First-principles data

With r2SCAN meta-GGA, we obtain for V_Si near the Al₂O₃/4H-SiC(0001) interface (5.9 Å into 4H-SiC from interface 1 (Si face, (0001), 4H-SiC/Al₂O₃), site bonded to 4 C) (remark: one site in one model; the defect moves or rebonds away from this site; the same calculation in HSE06 missed its lab check) an effective U for charge state +1 of 0.69 eV, an effective U for charge state 0 of -0.44 eV and an effective U for charge state -1 of 0.80 eV.